Computed values

* MgHfRh₂ intermetallic [No. 123]: r2SCAN meta-GGA 5d orbital population per Hf atom (occupied states) 3.0, Hf 5d-band center vs. EF (occupied states) -3.38 eV, 4d orbital population per Rh atom (occupied states) 8.5, Rh 4d-band center vs. EF (occupied states) -3.05 eV
* C8H4FN3O3 [P-1]: r2SCAN+rVV10 2p orbital population per C atom (occupied states) 2.5, DOS-weighted average of E − E_VBM over occupied C 2p states -5.48 eV, 1s orbital population per H atom (occupied states) 0.6, DOS-weighted average of E − E_VBM over occupied H 1s states -6.45 eV, 2p orbital population per O atom (occupied states) 4.5, DOS-weighted average of E − E_VBM over occupied O 2p states -3.35 eV
* nickel antimonide Ni₇Sb₃ [No. 12]: r2SCAN meta-GGA 3d orbital population per Ni atom (occupied states) 9.0, Ni 3d-band center vs. EF (occupied states) -1.97 eV, 5s orbital population per Sb atom (occupied states) 1.6, Sb 5s-band center vs. EF (occupied states) -10.82 eV, 5p orbital population per Sb atom (occupied states) 3.6, Sb 5p-band center vs. EF (occupied states) -5.11 eV
* SrCoIrAs2 [I-4m2]: r2SCAN meta-GGA 3d orbital population per Co atom (occupied states) 7.9, Co 3d-band center vs. EF (occupied states) -2.15 eV, 5d orbital population per Ir atom (occupied states) 8.0, Ir 5d-band center vs. EF (occupied states) -3.43 eV, 4s orbital population per As atom (occupied states) 1.7, As 4s-band center vs. EF (occupied states) -12.05 eV
* LaPt₂In intermetallic [No. 194]: r2SCAN meta-GGA 5s orbital population per In atom (occupied states) 1.2, In 5s-band center vs. EF (occupied states) -6.28 eV, 5p orbital population per In atom (occupied states) 2.0, In 5p-band center vs. EF (occupied states) -3.46 eV
* Ho3Co2Ge3 [Cmcm]: r2SCAN meta-GGA 5d orbital population per Ho atom (occupied states) 2.2, Ho 5d-band center vs. EF (occupied states) -2.47 eV, 3d orbital population per Co atom (occupied states) 7.9, Co 3d-band center vs. EF (occupied states) -1.93 eV, 4s orbital population per Ge atom (occupied states) 1.3, Ge 4s-band center vs. EF (occupied states) -8.92 eV
* SrPdPtBi₂ intermetallic [No. 11]: r2SCAN+rVV10 6p orbital population per Bi atom (occupied states) 3.6, Bi 6p-band center vs. EF (occupied states) -3.29 eV
* Th₆CoTl₂ intermetallic [No. 189]: r2SCAN meta-GGA 6d orbital population per Th atom (occupied states) 2.9, Th 6d-band center vs. EF (occupied states) -1.62 eV, 5f orbital population per Th atom (occupied states) 0.4, Th 5f-band center vs. EF (occupied states) -1.04 eV, 3d orbital population per Co atom (occupied states) 7.8, Co 3d-band center vs. EF (occupied states) -1.88 eV
* rhodium titanium antimonide Rh₂TiSb [No. 139]: r2SCAN meta-GGA 4d orbital population per Rh atom (occupied states) 8.5, Rh 4d-band center vs. EF (occupied states) -3.09 eV, 3d orbital population per Ti atom (occupied states) 2.9, Ti 3d-band center vs. EF (occupied states) -2.60 eV, 5s orbital population per Sb atom (occupied states) 1.5, Sb 5s-band center vs. EF (occupied states) -11.25 eV
* rubidium cerium silver sulfide Rb₂CeAg₂S₄ [No. 12]: r2SCAN+rVV10 4p orbital population per Rb atom (occupied states) 6.0, DOS-weighted average of E − E_VBM over occupied Rb 4p states -10.84 eV, 4d orbital population per Ag atom (occupied states) 9.8, DOS-weighted average of E − E_VBM over occupied Ag 4d states -3.68 eV, 5d orbital population per Ce atom (occupied states) 2.2, 4f orbital population per Ce atom (occupied states) 1.0
* Tl₂SeCl₂F₄ [No. 139]: r2SCAN meta-GGA 6s orbital population per Tl atom (occupied states) 2.0, DOS-weighted average of E − E_VBM over occupied Tl 6s states -2.97 eV, 6p orbital population per Tl atom (occupied states) 0.4, DOS-weighted average of E − E_VBM over occupied Tl 6p states -3.06 eV, 4p orbital population per Se atom (occupied states) 1.9, DOS-weighted average of E − E_VBM over occupied Se 4p states -6.17 eV
* LaY₆Pd₃ intermetallic [No. 36]: r2SCAN meta-GGA 4d orbital population per Pd atom (occupied states) 9.2, Pd 4d-band center vs. EF (occupied states) -3.69 eV
* rubidium gold sulfide Rb₁₀Au₄S [No. 166]: r2SCAN meta-GGA 4p orbital population per Rb atom (occupied states) 6.0, Rb 4p-band center vs. EF (occupied states) -13.26 eV, 5d orbital population per Au atom (occupied states) 9.9, Au 5d-band center vs. EF (occupied states) -4.18 eV, 3p orbital population per S atom (occupied states) 5.4, S 3p-band center vs. EF (occupied states) -2.66 eV
* lanthanum indium germanide La₁₁In₆Ge₄ [No. 139]: r2SCAN meta-GGA 5d orbital population per La atom (occupied states) 2.0, La 5d-band center vs. EF (occupied states) -1.57 eV, 4f orbital population per La atom (occupied states) 0.1, La 4f-band center vs. EF (occupied states) -1.02 eV, 5s orbital population per In atom (occupied states) 1.2, In 5s-band center vs. EF (occupied states) -5.18 eV
* Ni3Sb [Pm-3m]: r2SCAN meta-GGA 3d orbital population per Ni atom (occupied states) 8.9, Ni 3d-band center vs. EF (occupied states) -2.05 eV, 5s orbital population per Sb atom (occupied states) 1.6, Sb 5s-band center vs. EF (occupied states) -11.11 eV, 5p orbital population per Sb atom (occupied states) 3.5, Sb 5p-band center vs. EF (occupied states) -5.47 eV
* Fr₃Sb₂Cl₉ [No. 164]: r2SCAN+rVV10 5s orbital population per Sb atom (occupied states) 1.9, DOS-weighted average of E − E_VBM over occupied Sb 5s states -7.74 eV, 5p orbital population per Sb atom (occupied states) 2.0, 3p orbital population per Cl atom (occupied states) 5.5, DOS-weighted average of E − E_VBM over occupied Cl 3p states -2.92 eV